{"compound": "amorphous Si3N4 with 4.3 NH2 and 4.3 NH per 100 Å² of surface", "system": "tricarbonyl(trimethylenemethane)ruthenium adsorbed on a full inhibitor layer of benzenethiol (bound by PhSH + NH2* → C6H5S* + NH3; 3.4 per nm²), less one molecule per cell,, slab cell with a surface area of 1.16 nm²", "method": "transition-state theory on r2SCAN+rVV10", "remark": "not checked against measurements; one patch of a glass that a learned potential made; the slab has a lower form; with estimated vibrations", "150 °C rate constant for desorption as the intact molecule, as log10(k/s⁻¹)": 12.6}
{"compound": "interstitial B at the coincidence interface of Si-terminated NiSi2(111) with Ti-terminated TiN(111)", "system": "one impurity atom per 0.88 nm², near-coincidence match of 7:12 surface cells, in-plane rotation 10.9°, misfit accommodated by straining TiN -2.8% and -2.8%", "method": "r²SCAN", "remark": "this method missed its lab check; an idealized interface, with no sites tried inside the TiN; the conductor would break within itself first; a host atom has crossed to the other face", "Rice-Wang change in work of separation per solute atom, solute on the TiN fracture surface (negative if embrittling) [eV]": -0.46, "change in work of separation per unit area, solute on the TiN fracture surface [J m⁻²]": -0.08}
{"compound": "B at the coincidence interface of Ir(111) with Si-terminated 3C-SiC(111)", "system": "substituting on the most open Ir site, one solute atom per 0.77 nm², matched at 4:3 surface cells, rotated by 30°, SiC strained by 1.9% and 1.9%", "method": "r²SCAN", "remark": "not checked against measurements; an idealized interface, with no sites tried inside the SiC; the solute relaxes over 1 Å off that site", "solute binding energy relative to an interstitial site in bulk Ir, negative if bound [eV]": -0.05}
{"compound": "F⁻ formation from gaseous SrF2 by electron-induced ion-pair dissociation, leaving SrF⁺", "method": "ωB97M-V//ωB97X-D3(BJ)", "remark": "not checked against measurements", "thermochemical threshold at 0 K [eV]": 7.90}
{"compound": "the gas-phase dissociative electron attachment e⁻ + GaMe3(NCMe) → GaMe3⁻ + MeCN", "system": "NCMe: acetonitrile", "method": "r2SCAN-D4//ωB97X-D3(BJ)", "remark": "not checked against measurements", "thermochemical threshold at 0 K [eV]": 0.51}
{"compound": "elementary step ZnF2* + * → ZnF* + F* on W(110)", "method": "optB88-vdW//rev-vdW-DF2", "remark": "the same calculation in rev-vdW-DF2 missed its lab check; an adsorbate has partly split; no saddle, as the path falls straight to the products", "proposed-path barrier height above the adsorbed initial state [eV]": 0.03}
{"compound": "third transition state in the aqueous cleavage of the Zn-O bond of Zn(OH)(H2O)2-OGa(OH)2(H2O) (a cluster model of an oxide of In, Ga, Zn or Sn, such as IGZO or ITO) by oxalic acid", "system": "3 further explicit waters, etchant at 1 mol/L, a path on which the metal first binds the new group; at this point: H transfer", "method": "ωB97M-V/SMD//B3LYP-D4", "remark": "a structure keeps a stray imaginary mode", "WBI of the Zn–O bond to the leaving group": 0.13, "IAO-derived charge of the zinc center [e]": 1.57, "IAO-derived partial atomic charge on the O being displaced [e]": -0.94}
{"compound": "TaSi2", "space_group": "P6_222", "system": "free-standing 0.44 nm thick (0001) film, 2 monolayers, 300 K, transport along [10-10]", "method": "r²SCAN", "remark": "not checked against measurements", "ballistic Landauer conductance per unit width at μ − EF = -0.2 eV [G₀/nm]": 3.76, "ballistic Landauer conductance per unit width at μ − EF = -0.1 eV [G₀/nm]": 4.44, "ballistic Landauer conductance per unit width at μ − EF = +0.1 eV [G₀/nm]": 4.29, "ballistic Landauer conductance per unit width at μ − EF = +0.2 eV [G₀/nm]": 3.55}
{"compound": "solid Nb(C5H4tBu)2Cl2", "system": "crystallizing as discrete molecules in P212121, with Z = 4 for the primitive cell", "method": "rev-vdW-DF2", "ρ [g/cm³]": 1.546, "smallest lattice constant [Å]": 10.220, "second-largest lattice constant [Å]": 12.843, "longest lattice parameter [Å]": 13.294}
{"compound": "rock-salt GaN doped with 20.8 at.% Sc (cation basis)", "system": "0 GPa, Ga38Sc10N48 quasirandom supercell, single configuration", "method": "HSE06 on r2SCAN+rVV10 geometries", "remark": "this method missed its lab check", "theoretical bandgap energy (counting any defect levels) [eV]": 2.7}
{"compound": "dried a-SiO2 slab with a free OH coverage of 1.4 nm⁻² and strained Si exposed at the surface", "system": "C atom (bonded to 2 O and C) of intact adsorbed EtCOOH, θ = 0.69 nm⁻²", "method": "HSE06 ΔSCF on r2SCAN+rVV10 geometries", "remark": "not checked against measurements; one small patch, and a learned potential made the glass; the surface is metastable, as it has a lower form; at best metastable, as a reacted form is lower; less sure, as electrons probably drifted into a level that the hole pulls down", "core-level C 1s binding-energy shift (relative to C bonded to 2 O and C in gaseous EtCOOH) [eV]": 1.03}
{"compound": "P21/c Hf0.5Zr0.5O2 with 6.25% of the cations replaced by Si", "system": "in-plane lattice fixed to the polar phase's (111) plane at +3% biaxial strain, most stable orientation of this phase, one Hf15Zr15Si2O64 special quasirandom structure", "method": "r2SCAN+rVV10", "remark": "not checked against measurements", "shortest lattice parameter of the pseudocubic cell [Å]": 4.983, "intermediate edge length of the pseudocubic cell [Å]": 5.185, "pseudocubic long-axis length [Å]": 5.276}
{"compound": "a-In–Ga–Zn–O with cation ratio In:Ga:Zn = 2:1:3", "system": "In atom (bonded to 6 O; 3.81 Å from the defect) at interstitial H (charge -1; as H on metal; nearest metals Zn at 1.7 Å, In at 2.0 Å, Zn at 3.0 Å, In at 3.0 Å and Zn at 3.5 Å)", "method": "r²SCAN", "remark": "not checked against measurements; a learned potential made the glass; usually not the lowest form at this charge; without the cell's charged background, about 0.2 eV higher per unit of positive charge; with the core hole its sign may differ", "In 1s binding energy shift in the initial-state approximation, relative to the In mean in the pristine film [eV]": 0.03, "change in the atom's initial-state In 1s binding energy on introducing the defect [eV]": -0.04}
{"compound": "oxygen vacancy with incorporated nitrogen near the interface between amorphous HfO2 and the amorphous InGaZn4O7 beneath it", "system": "distance from interface 2 into the amorphous InGaZn4O7: 0.9 Å", "method": "HSE", "remark": "one site in one model; not checked against measurements", "Eb(N) at constant q = 0 (vs. free N atom, Eb > 0 means bound) [eV]": 3.64, "nitrogen binding energy (positive when bound, relative to the free atom) for EF at the bottom of the conduction band of amorphous InGaZn4O7 [eV]": 4.59}
{"compound": "otherwise bare amorphous HfO2 slab carrying 15.1 adsorbed HF per nm²", "system": "A = 1.20 nm² per surface cell", "method": "rev-vdW-DF2//r2SCAN+rVV10", "remark": "a rebuilt layer, which a real surface needn't reach; one patch of a glass that a learned potential made", "vacuum level offset between the modified and unmodified surfaces (modified minus unmodified), referenced to the bulk-like region of the slab [eV]": 0.32}
{"compound": "a-In–Ga–Zn–O with cation ratio In:Ga:Zn = 2:1:1", "system": "H atom (neighbours Ga at 1.57 Å (which has 3 O); nearest O at 2.59 and 2.72 Å) at interstitial H (charge -1; as H on metal; nearest metals Ga at 1.6 Å, Zn at 2.4 Å, In at 2.7 Å, In at 3.3 Å and In at 3.3 Å)", "method": "r²SCAN", "remark": "such values missed their lab check, which had only other elements; a learned potential made the glass; usually not the lowest form at this charge", "electric quadrupole coupling constant C_Q of the ²H nucleus [MHz]": 0.074, "asymmetry ηQ of the quadrupole coupling tensor": 0.07}
{"compound": "the reaction CH3C(CH2)(CH3)NH2* → CH3C(CH2)2NH2* + H* on Mo/N-terminated β-Mo2N(001)", "method": "optB88-vdW//rev-vdW-DF2", "remark": "not checked against measurements", "ΔE_rxn (species adsorbed separately) [eV]": -0.25}
{"compound": "Si-Si oxidation by H2O2(aq) at SiF2-Si (edge of H-passivated Si10 cage, Si(100) cluster model)", "system": "1 M etchant, +3 explicit H2O, multi-step oxidation", "method": "B3LYP-D4/C-PCM", "remark": "this method missed its lab check", "Gibbs free energy at 25 °C of the upper point relative to the lower point (points taken from the ωB97M-V barrier) [kJ/mol]": 59.0}
{"compound": "C(CH2CH3)CH(O)CHCHCHCH ring adsorbed on Ru(10-11)", "method": "RPBE//rev-vdW-DF2", "remark": "the same calculation in rev-vdW-DF2 missed its lab check", "energy of formation from CH4(g), H2O(g) and H2(g) [eV]": 8.79}
{"compound": "freestanding (011)-oriented ZrO2 thin film 8 cation layers thick, cut from the ferroelectric orthorhombic Pca2_1 phase", "system": "c-axis polarization, substitution of 2 F for one O on both sides of the slab (2 per side, cell area 38 Å²)", "method": "one-shot HSE06 on r2SCAN+rVV10 orbitals and geometries", "remark": "this method missed its lab check; it may have no barrier to the lower form; only metastable; the k-mesh can miss a band edge", "ionization energy from the bulk VBM at the positive polar surface [eV]": 9.55, "ionisation energy I from bulk Ev at the surface with negative bound charge [eV]": 11.01}
{"compound": "zincblende GaAs", "space_group": "F-43m", "system": "vacancy-mediated zirconium diffusion on the gallium sublattice, path: the lowest for long-range travel, charge -2", "method": "r²SCAN", "remark": "a rival form or path lies close; this method missed its lab check", "lowest eigenvalue of the saddle-point elastic dipole tensor relative to the orientation-averaged ground state (positive for lattice expansion) [eV]": -0.3, "intermediate principal component of the activation elastic dipole, saddle point minus orientation-averaged ground state (positive if it expands the crystal) [eV]": 3.7, "largest principal value of the saddle-point elastic dipole tensor relative to the orientationally averaged ground-state dipole tensor (positive for lattice expansion) [eV]": 8.4}
{"compound": "pair of neutral H and Lu atoms in vacuum", "system": "pair energy minus the sum of the isolated-atom energies, lowest state found", "method": "scalar-relativistic PBE0", "remark": "not checked against measurements", "interatomic potential energy U(r) at r = 0.07 Å [eV]": 7824.7, "interatomic potential energy U(r) at r = 0.1 Å [eV]": 4466.2, "interatomic potential energy U(r) at r = 0.125 Å [eV]": 3068.1, "interatomic potential energy U(r) at r = 0.15 Å [eV]": 2210.5, "interatomic potential energy U(r) at r = 0.2 Å [eV]": 1239.7, "interatomic potential energy U(r) at r = 0.25 Å [eV]": 749.3}
{"compound": "dissociation of adsorbed SiClI into SiCl* and I* on Si-terminated NiSi2(111)", "method": "rev-vdW-DF2", "remark": "not checked against measurements", "ΔE_rxn (species adsorbed separately) [eV]": -0.21}
{"compound": "the gas-phase dissociation CoCp(CO)⁻ → CoCp⁻ + CO", "method": "ωB97M-V//ωB97X-D3(BJ)", "remark": "not checked against measurements; spin-contaminated; a structure keeps a stray imaginary mode", "ΔE_diss(0 K) [eV]": 1.92}
{"compound": "the aqueous cleavage of the B-O bond of B(OH)F-OSi(OH)3 (a cluster model of borosilicate glass) by H3PO4", "system": "3 further explicit waters, etchant at 1 mol/L, an alternative to the lowest path found, associative path", "method": "ωB97M-V/SMD//B3LYP-D4", "remark": "this method missed its lab check", "Gibbs free energy of activation ΔG‡ at 25 °C for the greatest climb from the reactants or any previously reached minimum [kJ/mol]": 48.8}
{"compound": "dimerized (100) surface of Si0.5Ge0.5 with (2×1) periodicity and one hydrogen atom adsorbed on each dimer atom", "system": "C atom (in C5H9O2; bonded to 2 C and O) of reacted acetylacetone (enol) (turned into C5H9O2 (with H from the slab, on Si)), θ = 0.82 nm⁻²", "method": "r2SCAN on r2SCAN+rVV10 geometries", "remark": "one random arrangement of the alloy; other products may be lower", "atoms-in-molecules (AIM) charge on C in the ground state [e]": 0.59, "final-state partial charge on C from Bader analysis, including the charge of the core hole [e]": -0.60, "extra electrons in the adsorbate's Bader volumes with the core hole relative to the ground state (overestimate of charge transfer)": 0.12}
{"compound": "scission of surface-bound CHOH into surface-bound CH and OH on the Al/Ir termination of IrAl(110)", "method": "optB88-vdW//rev-vdW-DF2", "remark": "the same calculation in rev-vdW-DF2 missed its lab check", "forward barrier Ea,fwd, referenced to the adsorbed reactant [eV]": 0.40}
{"compound": "the gas-phase dissociative electron attachment e⁻ + OCH2CF3 → CF3CHO⁻ + H", "system": "parent molecule: 2,2,2-trifluoroethoxyl radical", "method": "PBE0-D3(BJ)//ωB97X-D3(BJ)", "remark": "not checked against measurements", "thermochemical threshold at 0 K [eV]": 0.56}
{"compound": "the fcc Rh(111) / CsCl-type IrAl(110) junction", "system": "listed from the bottom up, matched at 10:5 surface cells, strained by up to 2.7%, close-packed rows parallel", "method": "RPBE", "remark": "the same calculation in r2SCAN missed its lab check; an idealized interface", "adhesion work of IrAl atop Rh [J m⁻²]": 3.29}
{"compound": "aqueous-phase hydrolysis of the Si-C linkage by H3O⁺ in the Si(CH3)3-CH3 cluster representing a low-κ organosilicate dielectric", "system": "3 extra explicit H2O, [etchant] = 1 M, dissociative mechanism", "method": "PBE0-D3(BJ)/SMD//B3LYP-D4", "remark": "this method missed its lab check; probably too high, as the hydronium must stay beside the bond", "reactant-complex free energy at 25 °C, referenced to the free reactants [kJ/mol]": 29.8, "Gibbs energy of the first transition state relative to the separated reactants (Si-C breaks and H transfer, 25 °C) [kJ/mol]": 149.9, "free energy of the bond-cleaved intermediate (no replacement group bound) with respect to the isolated reactants at 25 °C [kJ/mol]": 133.0, "free energy of the second transition state (Si–O bond formation and hydrogen transfer) with respect to the isolated reactants at 25 °C [kJ/mol]": 142.4, "G(product complex) − G(separated reactants) at 25 °C [kJ/mol]": -52.1}
{"compound": "scission of surface-bound CCHCHCC into surface-bound CHCHC and C2 on the Al/Sc termination of Al3Sc(111)", "method": "optB88-vdW//rev-vdW-DF2", "remark": "not checked against measurements; the surface itself rearranges", "ΔE_rxn (species adsorbed separately) [eV]": -0.18}
{"compound": "Mo(110): cyclo[CCHCHCHCH]* → cyclo[CCCHCHCH]* + H*", "method": "rev-vdW-DF2", "remark": "this method missed its lab check", "forward barrier Ea,fwd, referenced to the adsorbed reactant [eV]": 0.57}